DFT results

reaction Rh(cod)Cp(g) + 35/2 H2(g) → Rh(s) + 13 CH4(g), cod: 1,5-cyclooctadiene by ωB97M-V with measured sublimation enthalpies (remark: this method missed its lab check) → reaction enthalpy at 298 K -13.26 eV